DFT results

Sc6Mg2O (space group #225), -4.5% (110) biaxial strain by r2SCAN meta-GGA → volume 19.6 Å³/atom
Ra2SH2 (space group #139) by GGA-PBEsol → energy of formation -1.00 eV/atom
Ni8B3C (space group #89), +1.2% (110) biaxial strain by SevenNet-l3i5 (machine-learned potential) → volume 8.8 Å³/atom
cubic Al3Ti, -3% strain applied along the [110] axis by PET-MAD-S 1.6 (machine-learned potential) → energy relative to the unstrained cell 7.812 meV/atom, uniaxial stress, positive in tension -5.768 GPa